Calculated properties

PBE run on FeRuBi₂O₆ [R3, No. 146], +3.6% uniaxial strain parallel to [0001] finished: DOS within ~0.2 eV of E_F = 0.623 states/eV per atom, near-E_F spin polarization = -10.81 %, max. atomic spin moment m_s = 3.606 μB
PBEsol run on CdO [Fm3̄m, No. 225], at 16 gigapascals finished: DOS within ~0.2 eV of E_F = 0.034 states/eV per atom
PW91 run on ordered ZnSe₀.₅Te₀.₅ [P6̄m2, No. 187], using the Mn₂SeTe cell parameters finished: DOS within ~0.2 eV of E_F = 0.214 states/eV per atom, mean carrier speed at the Fermi energy = 4.686 10⁵ m/s
LDA run on RhNiCu [Fmm2] finished: DOS within ~0.2 eV of E_F = 1.467 states/eV per atom, mean carrier speed at the Fermi energy = 2.554 10⁵ m/s, near-E_F spin polarization = -31.33 %, max. atomic spin moment m_s = 0.551 μB
PBE run on PtPdGe [Amm2, No. 38], shear strain of +1.8% between the [010] and [001] directions finished: DOS within ~0.2 eV of E_F = 0.238 states/eV per atom
rev-vdW-DF2 run on V₂Hf₃N₅ [R3̄m, No. 166] finished: DOS within ~0.2 eV of E_F = 0.478 states/eV per atom
PBEsol run on NiCoAl [F-43m] finished: DOS within ~0.2 eV of E_F = 1.572 states/eV per atom, mean carrier speed at the Fermi energy = 1.638 10⁵ m/s, near-E_F spin polarization = -65.86 %, max. atomic spin moment m_s = 0.708 μB
PBEsol+SOC run on Zr2Rh [I4/mcm], -0.75% biaxial strain in the (001) plane finished: DOS within ~0.2 eV of E_F = 1.320 states/eV per atom